Simulation summary

HSE06 hybrid DFT predicts that BaSrHfTiO6 in P4/nmm ((001)-plane biaxial strain: -1.5%) has a theoretical band gap of 3.35 eV.
DFT (PBE) predicts that Na2PtO3 in Fddd ((001)-plane biaxial strain: -1%) has a theoretical band gap of 1.47 eV.
PW91 predicts that V2N (divanadium nitride) in I41/amd has a theoretical band gap of 0.00 eV.
HSE06@PBE gives MgZnSe2 in P3m1 (P3m1 ordered phase, 50% dissimilar pairs) a theoretical band gap of 2.79 eV.